InP, substitutional lithium on the indium site (Li<sub>In</sub>), charge -2, Td symmetry / RPBE at r2SCAN's lattice / average Li–P bond length (4 bonds of the defect Li, 64-site supercell, single k-point) 2.413 Å